## cubic trimolybdenum silicide (Pm3̄n), solute Os atoms, Δμi ≤ 0 and vacancy E_f ≥ 0 as the only bounds on the rich limits, no limits from other compounds
optB86b-vdW on r²SCAN geometries results
remark: the same calculation in r2SCAN missed its lab check; this route is in doubt
activation energy for Mo-vacancy-mediated diffusion at equilibrium under Mo-rich conditions, referenced to the most stable site: 4.94 eV
activation energy for Mo-vacancy-mediated diffusion at equilibrium under Si-rich conditions, referenced to the most stable site: 4.15 eV

## cubic Mo₃Al (Pm3̄n), solute Li atoms, Δμi ≤ 0 and vacancy E_f ≥ 0 as the only bounds on the rich limits, no limits from other compounds
RPBE on r²SCAN geometries results
remark: the same calculation in r2SCAN missed its lab check; this route is in doubt
activation energy for Mo-vacancy-mediated diffusion at equilibrium under Mo-rich conditions, referenced to the most stable site: 6.17 eV
activation energy for Mo-vacancy-mediated diffusion at equilibrium under Al-rich conditions, referenced to the most stable site: 5.21 eV

## hexagonal molybdenum monocarbide (P6̄m2), solute Ti atoms, Δμi ≤ 0 and vacancy E_f ≥ 0 as the only bounds on the rich limits, no limits from other compounds
PBEsol on r²SCAN geometries results
remark: the same calculation in r2SCAN missed its lab check
activation energy for Mo-vacancy-mediated diffusion at equilibrium under Mo-rich conditions, referenced to the most stable site: 9.14 eV
activation energy for Mo-vacancy-mediated diffusion at equilibrium under C-rich conditions, referenced to the most stable site: 8.69 eV